HfNi2ZnAl4 (space group I4/mmm), neutral Ni-on-Zn antisite, 32-atom cell, from the pure elements
functional: HSE06
remark: doubtful: it includes the strain energy of another functional's geometry
defect formation enthalpy ΔH_f: 0.3 eV

BiAuCs2 (space group Cmcm), neutral Va_Cs, 32-atom simulation cell, with respect to the elemental phases
functional: HSE06
remark: doubtful: it includes the strain energy of another functional's geometry
defect formation enthalpy ΔH_f: 1.4 eV

Mn2Cu2Ca3Sb4 (space group P-3m1), neutral Sb_Ca (9-fold site), 33-atom simulation cell, with respect to the elemental phases
functional: PBEsol
defect formation enthalpy ΔH_f: 3.3 eV

Pt2LaSrP2 (space group P63/mmc), neutral P_Pt, 36-atom simulation cell, with respect to the elemental phases
functional: MS0
remark: doubtful: it includes the strain energy of another functional's geometry
defect formation enthalpy ΔH_f: 1.5 eV

TaHf2Se3Te3 (space group P3m1), neutral Va_Se (site 2 of 3), 36-atom simulation cell, with respect to the elemental phases
functional: r2SCAN+D3(BJ)
defect formation enthalpy ΔH_f: 4.4 eV

scheelite-type CaSeO4, neutral Va_O, 24-atom simulation cell, with respect to the elemental phases
functional: SevenNet-0 (machine-learned potential)
defect formation enthalpy ΔH_f: 0.8 eV

AlGa3Pt4Ca2 (space group P-4m2), neutral Va_Pt (site 3 of 3), 30-atom simulation cell, with respect to the elemental phases
functional: rev-vdW-DF2
remark: doubtful: it includes the strain energy of another functional's geometry
defect formation enthalpy ΔH_f: 2.5 eV

Al2PAs (space group P1), neutral P vacancy (site 3 of 4), 32-atom cell, from the pure elements
functional: MACE-MPA-0 (machine-learned potential)
defect formation enthalpy ΔH_f: 3.6 eV

Zn6HgS5Se2 (space group R3m), neutral Se_S (site 2 of 5), 42-atom simulation cell, with respect to the elemental phases
functional: HSE06
remark: doubtful: it includes the strain energy of another functional's geometry
defect formation enthalpy ΔH_f: 0.2 eV

ZnCdSc4O8 (space group F-43m), neutral O_i, 28-atom simulation cell, with respect to the elemental phases
functional: HSE06
defect formation enthalpy ΔH_f: 1.6 eV

CoSc7Cl12 (space group R-3), neutral Cl_i, 40-atom simulation cell, with respect to the elemental phases
functional: HSE06
remark: doubtful: it includes the strain energy of another functional's geometry
defect formation enthalpy ΔH_f: -1.0 eV

AuPt2Sc3 (space group P4/mmm), neutral Va_Sc (8-fold site), 24-atom simulation cell, with respect to the elemental phases
functional: r2SCAN+SOC
remark: doubtful
defect formation enthalpy ΔH_f: 3.0 eV